## non-crystalline SiO$_2$ carrying 4.1 OH per nm² of surface, N atom (in a molecule with no bond to the surface; bonded to 3 C; accepting an H bond from O) of intact adsorbed NMe3, coverage = 0.69/nm2
HSE06 ΔSCF on r2SCAN+rVV10 geometries results
remark: not checked against measurements; one small patch, and a learned potential made the glass; the surface is metastable, as it has a lower form; at best metastable, as a reacted form is lower
core-level N 1s binding-energy shift (relative to N bonded to 3 C in gaseous NMe3): 1.18 eV

## β-Si$_3$N$_4$ (P6$_3$/m), aluminum–carbon defect pair (Al$_{\mathrm{Si}}$–C$_{\mathrm{Si}}$), charge -1, atom: N with 1 C at 1.45 Å, 1 Si at 1.73 Å and 1 Al at 1.86 Å, 1.4 Å from the defect
PBEsol ΔSCF on r2SCAN geometries results
remark: such values missed their lab check
ΔE$_B$(N 1s) relative to the same site in the perfect lattice: -0.62 eV
N 1s core-level shift with respect to the site-averaged pristine bulk value: -0.91 eV